* clean Ta(110), C atom (in C4F2; bonded to C, and to 4 Ta of the surface) of reacted hexafluorobutadiene (split into 4 × F (on Ta) and C4F2 (on Ta)), coverage 0.81 per nm²: r2SCAN on r2SCAN+rVV10 geometries (remark: other products may be lower) Bader charge on C in the ground state -0.84 e, q_Bader(C) with the core hole (hole charge included) -1.46 e, increase in the adsorbate's Bader electron population with the core hole (an overestimate of the charge transfer) 0.94
* reactant complex of the gas-phase protolysis Hf(N(CH3)2)3Cp + HCOOH → Hf(N(CH3)2)2(HCOO)Cp + HN(CH3)2, singlet: ωB97M-V//ωB97X-D3(BJ) (remark: not checked against measurements) H_rel (298 K, separated reactants as zero) -53.6 kJ mol⁻¹
* initially clean amorphous Al2O3 with 5.4 O atoms per nm² each replaced by 2 Cl, 1.11 nm² cell: r2SCAN+rVV10 (remark: a rebuilt layer, which a real surface needn't reach; one patch of a glass that a learned potential made) ⟨q_Bader⟩ before modification, lifted surface Al bonded to 3 added Cl 2.58 e, ⟨q_Bader⟩ after modification, lifted surface Al bonded to 3 added Cl 2.53 e, average pre-modification Al–O bond distance over the unbroken backbonds of lifted surface Al coordinated to 3 added Cl 1.740 Å, ⟨d(Al–O)⟩ after modification (unbroken back bonds, lifted surface Al bound to 3 added Cl) 1.822 Å
* a-GaZnO (Ga:Zn = 1:5), Zn atom (neighbours O at 1.93, 1.94, 2.09 and 2.19 Å; nearest metal Zn at 2.80 Å; 3.3 Å from the defect) at an O vacancy (charge +2; the missing O was bonded to 4 Zn; nearest metals Zn at 2.0 Å, Zn at 2.2 Å, Zn at 2.6 Å, Zn at 2.9 Å and Zn at 3.3 Å): LAK ΔSCF on r2SCAN geometries (remark: not checked against measurements; a learned potential made the glass; without the cell's charged background, about 0.2 eV higher per unit of positive charge) Zn 2p core-level shift (CLS) from the mean Zn binding energy in the pristine film 0.63 eV